Formula  Space group  System  Theory  Remark  Result
Zn5Mg2S7  R3m  -  SOGGA  -  E_form -0.9 eV/atom
Al2TiHf  P4/mmm  [001]–[110] shear strain: +4.5%  optB88-vdW  without LO-TO splitting  highest-frequency Γ mode without LO–TO splitting 311 1/cm
Ba2SrY  Cmmm  -  PBEsol  -  lowest optical-branch frequency at the BZ center (negative for an imaginary mode) 21.11 1/cm
Ni3Li  Pm-3m  -  r²SCAN  -  cell length a 3.478 Å; mass per unit volume 7.226 g/cm³; average nearest-neighbor distance 2.459 Å; average bond length from Ni to its 12 closest atoms 2.459 Å
KH2I  Pmmn  -  r²SCAN  -  conduction-band effective mass 0.45 m_0
Ag4Pd4Ge  I4/mmm  -  PBEsol  -  density of states within about 0.2 eV of the Fermi energy 0.394 states/eV per atom
Ga2SrSe2Te2  Cccm  constrained to the BaGa2Se2Te2 lattice  PBEsol  doubtful  ⟨ε∞⟩ 7.739; mean long-wavelength refractive index 2.782
AlCd2AuS4  I-42m  -  PBEsol  -  conduction-band effective mass 0.12 m_0
Ag4Au3  Immm  -  PBEsol  without LO-TO splitting  highest-frequency Γ mode without LO–TO splitting 164 1/cm
Ni3S  Cmcm  constrained to the Pd3S lattice  r²SCAN  -  density of states within about 0.2 eV of the Fermi energy 1.506 states/eV per atom
Cr4NbTa  F-43m  -  r²SCAN  -  E_form 0.1 eV/atom
SrN3Br  P2_1/m  -  PET-MAD-S 1.6+D3(BJ) (machine-learned potential)  -  compression modulus 43 GPa